We ran r2SCAN on ScInN2 in P4/mmm (-1% uniaxial strain along [110]) and found that its unit-cell parameter a is 3.226 Å, its c-axis lattice parameter is 4.638 Å, its mass density is 6.459 g/cm3, its ⟨d_NN⟩ is 2.267 Å, its d_min(Sc–first shell) is 2.267 Å and its maximum first-shell Sc–neighbour separation r_max is 2.319 Å.

We ran GFN1-xTB (tight binding) on ordered Al0.5In0.5As in P-3m1 (pressurized to 1 GPa) and found that its volume is 21.1 A^3/atom.

We ran mBJ on Cu2CoSnS4 in Fmm2 (+2% uniaxial strain along [001]) and found that its largest on-site spin moment is 2.391 Bohr magnetons.

When Cs2NaLaCl6 in P4/mmm (P4/mmm order with 33% unlike pairs) is calculated with PET-OMAD-S+D3(BJ) (machine-learned potential), the volume is 32.2 A^3/atom.

When ordered Sc0.75In0.25N in C2/m (ordered C2/m structure with 42% unlike-atom pairs) is calculated with r2SCAN, the computed energy gap is 1.36 eV.

We ran PBE on the palladium platinum telluride PdPt2Te3 in Cmc21 (biaxial ε_∥ = -2%, (001) plane) and found that its density of electronic states g(E) within roughly 0.4 eV on either side of the Fermi level is 0.523 states/eV per atom and its average of the two in-plane principal stresses (tension taken as positive) is -3.027 GPa.

We ran PBE on the tantalum niobium vanadium oxide TaNbV2O8 in P-1 (collinear AFM, moments changing sign from one (001) plane to the next) and found that its density of electronic states g(E) within roughly 0.4 eV on either side of the Fermi level is 0.499 states/eV per atom, its largest on-site spin moment is 1.582 Bohr magnetons and its total energy referenced to the ferromagnetically initialised calculation is 122.1 meV per V atom.

We ran MACE-MPA-0 (machine-learned potential) on Ga4Al2Sb2PN3 in Pm (+2.4% strain along the [001] axis, no transverse cell relaxation) and found that its ΔE vs. the undeformed cell is 3.759 meV per atom and its σ_uniaxial (tensile > 0) is 2.576 GPa.

We ran PBEsol on SnCdGe2N4 in Cm and found that its volume is 13.5 A^3/atom.

When PtSi3P2 in P1 is calculated with PET-OMat-S (machine-learned potential), the volume is 17.3 A^3/atom.

When the sodium copper oxide NaCuO in I4/mmm is calculated with HSE06+D3(BJ), the computed lowest direct band-gap energy E_dir is 2.840 eV.

When the cesium iron antimonide Cs2Fe5Sb4 in Cmcm is calculated with PBE, the unit-cell parameter a is 12.22 Å, the b-axis length is 6.699 Å and the c-axis lattice parameter is 13.12 Å.